Calculated properties

Within r²SCAN+rVV10, Te<sub>2</sub>Br (ditellurium bromide) (C2/m, no. 12) is found to have a total magnetic moment per atom of 0.00 μB per atom. Within r²SCAN, AgPt<sub>3</sub>O (P2/m, no. 10) (remark: the magnetic order is undecided) is found to have a total magnetic moment per atom of 0.09 μB per atom.